Sr2La3H13 (space group C2) / DFT-r2SCAN / calculated least direct gap: 2.46 eV
GaLiCO4 (space group Pnma) / DFT-PBEsol / net magnetic moment: 0.00 μB per atom
Sn2BaIF5 (space group Pmma) / DFT-HSE06 / calculated least direct gap: 3.32 eV
MoSe2: monolayer MoSe2 with 1 Mo, 1 Ti and 1 H added, structure 0a7576 / PBEsol / energy from the start: 2.06 eV
CoKO2(10-14) surface (space group R-3m), ISPIN = 1 / r²SCAN+rVV10 / surface energy: 0.84 J/m²
BeTe (space group P63mc) / r²SCAN+rVV10 / density: 5.07 g/cm³ / energy above competing phases: -459 meV/atom / cohesive energy: 3.65 eV/atom [measured: BeTe (F-43m): cohesive energy = 661 kJ/mol (heats of formation); BeTe (zincblende, F-43m): density = 5.09 g/cm³ (calculated (X-ray) density)]
Li2CeAs2 (space group P-3m1) / r²SCAN+rVV10 / net magnetic moment: 0.00 μB per atom
Hf2Sb2N (space group P-3m1) / DFT-r2SCAN / net magnetic moment: 0.00 μB per atom